Computed values

The (100) surface of VRh8 in I4/mmm (8.0 Å film) was studied in r²SCAN+SOC, where its surface energy equals 2.6 J/m².
Within PBEsol+SOC, Ga substituting for Pb (site 2 of 2) in AcFePb2O6 in R3 (1 in 6) (remark: doubtful: the moment doesn't fit the electron count, so bands are partly filled on this k-mesh) is found to have a net spin moment of the cell of 14.11 μB, a largest spin moment on one atom of 3.918 μB and a largest orbital moment on one atom, in size of 0.023 μB.